Computed values

Q: What does r²SCAN+rVV10 give for La2Os2Cl [P63/mmc]?
A: The free-carrier plasma energy without interband screening is 2.90 eV, the lowest bare plasma energy over all polarisations is 0.83 eV, the lowest plasmon energy is 11.06 eV, the solar energy absorption of an opaque layer is 57 %, the luminous transmittance of a 10 nm thick film is 39 % and the spectral width of the hyperbolic regime is 0.00 eV.

Task: estimate the r²SCAN result for LaYSc2 [Cmmm].
Answer: free-carrier plasma energy without interband screening 3.21 eV, lowest bare plasma energy over all polarisations 3.01 eV, lowest plasmon energy 11.89 eV, plasmonic figure of merit −ε′/ε″ at 633 nm 0.39, solar energy absorption of an opaque layer 36 % and luminous transmittance of a 10 nm thick film 26 %

Task: estimate the r²SCAN result for Zn5Ga3 [I-4m2].
Answer: free-carrier plasma energy without interband screening 10.41 eV, lowest bare plasma energy over all polarisations 9.75 eV, lowest plasmon energy 13.22 eV, plasmonic figure of merit −ε′/ε″ at 633 nm 1.6, solar energy absorption of an opaque layer 11 % and luminous transmittance of a 10 nm thick film 10 %

Q: What does r²SCAN give for Hf2CoIn [C2/m]?
A: The free-carrier plasma energy without interband screening is 3.59 eV, the lowest bare plasma energy over all polarisations is 2.06 eV, the lowest plasmon energy is 15.69 eV, the solar energy absorption of an opaque layer is 43 %, the luminous transmittance of a 10 nm thick film is 27 % and the spectral width of the hyperbolic regime is 0.00 eV.

Q: What does r²SCAN give for NaEuS2 [R-3m]?
A: The free-carrier plasma energy without interband screening is 1.45 eV, the lowest bare plasma energy over all polarisations is 0.75 eV, the lowest plasmon energy is 14.66 eV, the solar energy absorption of an opaque layer is 83 %, the luminous transmittance of a 10 nm thick film is 85 % and the spectral width of the hyperbolic regime is 0.14 eV.

Task: estimate the r²SCAN result for Sc2CuB6 [Pbam].
Answer: free-carrier plasma energy without interband screening 3.17 eV, lowest bare plasma energy over all polarisations 2.10 eV, lowest plasmon energy 20.07 eV, solar energy absorption of an opaque layer 50 %, luminous transmittance of a 10 nm thick film 33 % and spectral width of the hyperbolic regime 0.00 eV

Q: What does r²SCAN give for Cu2Ag7 [I4/mmm]?
A: The free-carrier plasma energy without interband screening is 8.76 eV, the lowest bare plasma energy over all polarisations is 8.39 eV, the plasmonic figure of merit −ε′/ε″ at 633 nm is 6.5, the solar energy absorption of an opaque layer is 11 %, the luminous transmittance of a 10 nm thick film is 56 % and the spectral width of the hyperbolic regime is 0.00 eV.

Task: estimate the r²SCAN result for ScMgPtGa [F-43m].
Answer: free-carrier plasma energy without interband screening 6.03 eV, lowest plasmon energy 13.10 eV, plasmonic figure of merit −ε′/ε″ at 633 nm 0.48, solar energy absorption of an opaque layer 36 %, luminous transmittance of a 10 nm thick film 45 % and average interband ε₂ between 800 and 2500 nm 37

Q: What does r²SCAN give for Ni8In2Sb [C2/m]?
A: The free-carrier plasma energy without interband screening is 4.42 eV, the lowest bare plasma energy over all polarisations is 4.24 eV, the lowest plasmon energy is 15.48 eV, the plasmonic figure of merit −ε′/ε″ at 633 nm is 0.44, the solar energy absorption of an opaque layer is 39 % and the luminous transmittance of a 10 nm thick film is 35 %.

Q: What does r²SCAN give for Y4IrSeS2 [P2/m]?
A: The free-carrier plasma energy without interband screening is 3.12 eV, the lowest bare plasma energy over all polarisations is 2.97 eV, the lowest plasmon energy is 16.17 eV, the solar energy absorption of an opaque layer is 59 %, the luminous transmittance of a 10 nm thick film is 56 % and the spectral width of the hyperbolic regime is 0.00 eV.

Task: estimate the r²SCAN result for Sr2Rh3PtSn4 [P-4m2].
Answer: free-carrier plasma energy without interband screening 4.05 eV, lowest bare plasma energy over all polarisations 2.53 eV, lowest plasmon energy 11.82 eV, plasmonic figure of merit −ε′/ε″ at 633 nm 0.62, solar energy absorption of an opaque layer 36 % and luminous transmittance of a 10 nm thick film 42 %

Task: estimate the r²SCAN result for Sc2PdAl [P4/mmm].
Answer: free-carrier plasma energy without interband screening 4.08 eV, lowest bare plasma energy over all polarisations 3.63 eV, lowest plasmon energy 13.42 eV, plasmonic figure of merit −ε′/ε″ at 633 nm 0.17, solar energy absorption of an opaque layer 43 % and luminous transmittance of a 10 nm thick film 29 %

Q: What does r²SCAN give for MnCoNiIn [F-43m]?
A: The free-carrier plasma energy without interband screening is 5.93 eV, the lowest plasmon energy is 13.88 eV, the plasmonic figure of merit −ε′/ε″ at 633 nm is 0.18, the solar energy absorption of an opaque layer is 44 %, the luminous transmittance of a 10 nm thick film is 30 % and the average interband ε₂ between 800 and 2500 nm is 6.8.

Q: What does r²SCAN give for MgCu2Zn2 [R-3m]?
A: The free-carrier plasma energy without interband screening is 8.48 eV, the lowest bare plasma energy over all polarisations is 7.36 eV, the lowest plasmon energy is 12.70 eV, the plasmonic figure of merit −ε′/ε″ at 633 nm is 0.07, the solar energy absorption of an opaque layer is 27 % and the luminous transmittance of a 10 nm thick film is 23 %.

Q: What does r²SCAN give for Y6Rh5Zn [Immm]?
A: The free-carrier plasma energy without interband screening is 4.41 eV, the lowest bare plasma energy over all polarisations is 4.32 eV, the lowest plasmon energy is 11.37 eV, the plasmonic figure of merit −ε′/ε″ at 633 nm is 0.60, the solar energy absorption of an opaque layer is 39 % and the luminous transmittance of a 10 nm thick film is 46 %.

Task: estimate the r²SCAN result for Sc5Sn3Se [P63/mcm].
Answer: free-carrier plasma energy without interband screening 1.69 eV, lowest plasmon energy 15.14 eV, solar energy absorption of an opaque layer 51 %, luminous transmittance of a 10 nm thick film 26 %, spectral width of the hyperbolic regime 0.00 eV and average interband ε₂ between 800 and 2500 nm 26